Computed values

We ran r²SCAN on Ga1 Ge2 Sr1 in P-3m1 and found that its cell volume per atom is 24.0 Å³/atom. We ran r²SCAN on As1 Ir1 S1 in Pmn21 and found that its cell volume per atom is 16.9 Å³/atom. When Cu1 In5 La6 in Cmmm is calculated with r²SCAN, the cell volume per atom is 30.1 Å³/atom. When H1 I2 Sr1 in C2/m is calculated with r2SCAN+rVV10, the cell volume per atom is 35.0 Å³/atom. We ran r²SCAN on Ag10 Ba1 Ga2 in Fmmm and found that its cell volume per atom is 19.4 Å³/atom. When Ba1 In1 Mg2 Si1 in I4mm is calculated with r²SCAN, the cell volume per atom is 26.8 Å³/atom. We ran r²SCAN on F12 Ga3 Rb1 Tl2 in R-3m and found that its cell volume per atom is 15.6 Å³/atom. When Ag5 Pd1 in Immm is calculated with r²SCAN, the cell volume per atom is 17.2 Å³/atom.